Simulation summary

| compound | space group | theory | elastic Debye temperature [K] |
|---|---|---|---|
| Zr2BP | Cmcm | PBEsol | 461.5 |
| Rb4CsI5 | Immm | r2SCAN | 108.2 |
| TiZnIn2 | P4/mmm | WC | 345.3 |
| Mg4La2PtAg | Amm2 | r2SCAN | 244.3 |
| AuCuS | Cmcm | MACE-MPA-0 (machine-learned potential) | 184.8 |
| Ge7C | Pmm2 | PET-OMat-S (machine-learned potential) | 367.3 |
| SiSn | P3m1 | r2SCAN | 334.6 |
| Ga3Al2N4P | Cm | SevenNet-0 (machine-learned potential) | 522.5 |
| Li2CsAsI6 | R-3 | r2SCAN | 114.5 |
| Sc4SnAsTe2 | P2/m | r2SCAN | 325.9 |
| TiMoGe2Si2 | F222 | HSE06 | 575.9 |
| Ga3AlPBi3 | Pmm2 | PBEsol | 209.1 |